{"formula": "Ni₆SbTe₂", "sg": "I4mm", "xc": "MACE-MPA-0 (machine-learned potential)", "ΔH_f [eV per atom]": -0.18}
{"formula": "BaSb2Co2O7", "sg": "C2", "xc": "PBE+U", "ΔH_f [eV per atom]": -1.84}
{"formula": "NbSiC2", "sg": "P3m1", "xc": "PET-OMAD-S (machine-learned potential)", "ΔH_f [eV per atom]": 0.06}
{"formula": "HfSi2N3", "sg": "I4/mmm", "xc": "WC", "remark": "doubtful: it includes the strain energy of another functional's geometry", "ΔH_f [eV per atom]": -0.32}
{"formula": "Se3Cl2", "sg": "P21/c", "xc": "optB88-vdW", "remark": "doubtful: it includes the strain energy of another functional's geometry", "ΔH_f [eV per atom]": -0.22}
{"formula": "cubic ScN", "xc": "DFT-PBEsol", "ΔH_f [eV per atom]": -2.09, "measured": "formation enthalpy -313.8 kJ/mol (298.15 K)"}
{"formula": "Zr₃VCN₃", "sg": "Amm2", "xc": "MACE-MPA-0 (machine-learned potential)", "ΔH_f [eV per atom]": -1.34}
{"formula": "Co₆AgNi", "sg": "P6̄m2", "xc": "MACE-MPA-0 (machine-learned potential)", "ΔH_f [eV per atom]": 0.21}